DFT results

When B2PN (space group P-4m2) is calculated with DFT-PBE, the calculated band gap is 0.50 eV.
When SnGe3Si2N8 (space group Pm) ((001) biaxial strain, ε = +1.5%) is calculated with AM05, the hole mass (harmonic mean over directions) is 1.633 m_e.
We ran DFT-r2SCAN on GeSiO4 (space group P63) (at 9 GPa) and found that its hole mass (harmonic mean over directions) is 1.899 m_e.
When HfZrO4 (space group Pc) (uniaxial [001] strain of -0.5%) is calculated with DFT-PBE, the longest distance from Hf to its first shell of neighbours is 2.258 Å and the mean transverse strain is 0.111 %.